1. WMoS₂Se₂ (P6̄m2): PET-OMAD-S+D3(BJ) (machine-learned potential) bulk modulus 79 GPa
2. BaBiS₂Br (I4mm): SevenNet-l3i5 (machine-learned potential) (remark: doubtful: it relaxed to a cell whose proportions differ from the given one's by over 8%; without LO-TO splitting) highest zone-center phonon frequency 227 cm-1
3. Tl₂As₂TiS₆ (P3̄): PET-MAD-S 1.6 (machine-learned potential) volume 24.8 Å³/atom
4. Pb₄HfZrSn₂O₁₂ (Amm2): DFT (PBE) mean electron effective mass 0.46 m_e